## tetragonal MgZn<sub>2</sub>MoN<sub>4</sub> [I-42m]
r²SCAN results
quadrupole coupling size (Zn): 0.679 MHz
highest NQR line (Zn): 0.204 MHz
field gradient Vzz (Mo): -1.19 ×10²¹ V/m²
field gradient's asymmetry (Mo): 0.00
quadrupole coupling size (Mo): 0.634 MHz
highest NQR line (Mo): 0.190 MHz

## trigonal ordered Cd<sub>0.5</sub>Zn<sub>0.5</sub>O [P3m1]
r²SCAN results
formation energy: -1.34 eV per atom

## monoclinic Ta<sub>3</sub>Mo<sub>5</sub> [P2/m]
r²SCAN results
interband ε2 (3 eV): 23
interband ε2 (5 eV): 20

## orthorhombic BaSrGeO<sub>4</sub> [P2<sub>1</sub>2<sub>1</sub>2<sub>1</sub>]
r²SCAN results
hole mass (along b): 3.1 m_e
hole mass (along a): 6.7 m_e
hole mass (along c): 24 m_e

## tetragonal La<sub>5</sub>Cu<sub>4</sub>Ag [P4/mmm]
r²SCAN results
states at the Fermi level: 0.75 per eV per atom

## monoclinic BaLaSb<sub>2</sub>S<sub>6</sub> [P2<sub>1</sub>/c], 121Sb Mössbauer effect
r²SCAN+rVV10 results
mean isomer shift against InSb: -5.44 mm/s

## RbHg2RuBr8 [P-1]
r²SCAN+rVV10 results
energy above hull: 19 meV/atom
cohesive energy: 2.47 eV/atom
density: 5.59 g/cm³
formation energy with spin-orbit coupling: -0.731 eV/atom

## tetragonal MoO<sub>2</sub>
r²SCAN+U results
states at the Fermi level: 0.098 per eV per atom